We ran rev-vdW-DF2 on an ordered monolayer of the thiol C4H10S (R-SH → RS* + ½ H2, R = butyl) on Pd(111) (clean surface) (4.36 molecules per nm², 2 per cell) (remark: this kind of calculation missed its lab check; r2SCAN+rVV10's magnetism here may be an artefact; such changes were mostly too negative) and found that its WF shift vs. uncoated substrate is -1.72 eV.

When an ordered monolayer of the alkyne C12H5F17 (R-C≡CH → RCC* + ½ H2, R = 1H,1H,2H,2H-perfluorodecyl) on bare Ir(111) (2.24 molecules per nm², 1 per cell) is calculated with BEEF-vdW on rev-vdW-DF2 geometries (remark: this kind of calculation missed its lab check; such changes were mostly too negative), the WF shift vs. uncoated substrate is -0.37 eV.